First-principles data

Ru6Ge2Si (P-6, hexagonal)
functional: MACE-MPA-0 (machine-learned potential)
lowest optical-branch frequency at the BZ center (negative for an imaginary mode): 66.49 1/cm

TaZrWSi6 (Fmm2, orthorhombic)
functional: PET-MAD-S 1.6 (machine-learned potential)
E_form: -0.31 eV per atom

ScCu4Cd (F-43m, cubic)
functional: DFT-r2SCAN
E_form: -0.24 eV per atom

MgHg3SeSTe2 (Pm, monoclinic)
functional: MACE-MPA-0 (machine-learned potential)
bulk modulus K: 38 GPa

Pb2Ag2SeTeF2 (P4mm)
functional: DFT-r2SCAN
atomic volume: 21.5 Å3/atom

HfAuAl (F-43m, cubic)
functional: RPA@r2SCAN
E_form: -0.51 eV per atom

BaZnIn3 (I-4m2)
functional: HISS
bulk modulus K: 43 GPa

TiMo3 (P4/mmm, tetragonal)
functional: PET-OMAD-S (machine-learned potential)
bulk modulus K: 213 GPa

YPdGe2 (R-3m)
functional: MACE-MPA-0 (machine-learned potential)
atomic volume: 19.4 Å3/atom

TiMo2 (Cmcm, orthorhombic)
functional: SevenNet-0 (machine-learned potential)
E_form: -0.27 eV per atom

D022 Pd3In, +1% biaxial strain in the (110) plane
functional: DFT-r2SCAN
strain perpendicular to the (110) plane: -1.104 %

Mg4Mn4SnSi2Ge (I4mm)
functional: DFT-PBEsol
N(E) within ~0.4 eV of EF: 0.552 states/eV per atom
near-EF spin polarization: -16.44 %
frequency of the highest optical mode at Γ in the computed cell: 358.7 1/cm
largest local spin magnetic moment μ_spin: 2.033 Bohr magnetons
energy of mixing ΔE_mix (reference states: Mg4Mn4Si3Ge and Mg4Mn4Sn3Ge, both in space group I4mm): 20.07 meV per atom

Fe2CoNiPd4P4 (I-42m), +2.25% shear strain between [100] and [001]
functional: DFT-PBEsol
remark: without LO-TO splitting
highest optical phonon frequency at Γ: 462 1/cm

La6LuScO2 (Fm-3m, cubic), -1% biaxial strain in the (001) plane
functional: DFT-r2SCAN
mass per unit volume: 6.685 g/cm^3
average nearest-neighbor distance: 2.768 Å
minimum first-shell distance around Lu: 3.602 Å
first-shell Lu bond distance (max.): 3.638 Å
strain perpendicular to the (001) plane: 0.917 %

CaCu2Sn2 (C2/m), -0.5% uniaxial strain along [001]
functional: r2SCAN+D3(BJ)
N(E) within ~0.2 eV of EF: 0.350 states/eV per atom
strain energy: 0.197 meV per atom
uniaxial stress (tension positive): -0.520 GPa

InAl2PAs2 (Immm, orthorhombic)
functional: DFT-PBEsol
bulk modulus K: 88 GPa

SrSi2 (P63mc), on the lattice of BaSi2
functional: DFT-PBEsol
remark: doubtful
ρab (phonon-limited, 300 K): 40.74 μΩ cm
c-axis electron-phonon resistivity at room temperature: 31.73 μΩ cm
electron-phonon interaction constant lambda: 0.148
electronic mean free path at room temperature: 19.37 nm

BeCdSn2SbAs3 (Cm, monoclinic), -3.6% biaxial strain in the (001) plane
functional: DFT-r2SCAN
remark: without LO-TO splitting
highest optical phonon frequency at Γ: 490 1/cm

VTi2SiC4 (P3m1, trigonal)
functional: DFT-PBEsol
E_form: -0.05 eV per atom

MgCd2ZnSe4 (Pm)
functional: DFT-PBEsol
electron band mass: 0.10 mₑ

Nb2Fe3Co (R-3m, rhombohedral)
functional: AM05
N(E) within ~0.2 eV of EF: 1.250 states/eV per atom
near-EF spin polarization: 12.29 %
largest local spin magnetic moment μ_spin: 0.980 Bohr magnetons

Mg3TaIr4 (P4/mmm, tetragonal)
functional: BEEF-vdW
atomic volume: 15.5 Å3/atom

TaWSe2Te2 (P3m1, trigonal), -0.5% biaxial strain in the (0001) plane
functional: rVV10
atomic volume: 24.6 Å3/atom

Nb2O5 (C2/m), +0.8% uniaxial strain along [100]
functional: DFT-PBEsol
strain energy: 0.117 meV per atom
uniaxial stress (tension positive): 0.264 GPa